Simulation summary

compound	symmetry	theory	result
Ca7Hg5O6Br12	Pm	DD-r2SCANH with spin-orbit coupling	calculated band gap 4.83 eV
rhombohedral CsLa₂Te₃	R3m	PBEsol	resistivity at 300 K of a square wire 8 nm wide 76.1 μΩ cm
orthorhombic LiNi₂CrO₄	Cmmm	r2SCAN+U	calculated least direct gap 3.30 eV
Ho2CrO6	P21/m	r2SCAN, at 300 K with vibrations	volume at 300 K with vibrations by r2SCAN 13.19 Å³ per atom